Simulation summary

r²SCAN gives Al3TaO7 (C2221) a volume of 10.0 Å³/atom. GGA-PBEsol predicts that rhombohedral SrIrCuZn (No. 160) has a density of states within about 0.2 eV of the Fermi level of 0.435 states/eV per atom, a mean Fermi velocity of 4.773 10⁵ m/s, a shear modulus (Hill average) of 30.17 GPa, a Young's modulus (Hill average) of 79.36 GPa, an elastic constant C11 of 173.6 GPa and an elastic constant C12 of 80.01 GPa. GGA-PBEsol predicts that tetragonal ordered GaP0.5Sb0.5 (No. 122) (remark: without LO-TO splitting) has a highest zone-center phonon frequency of 353 cm-1. r²SCAN gives monoclinic Pb6S5Te (No. 12) a formation energy of -0.64 eV/atom.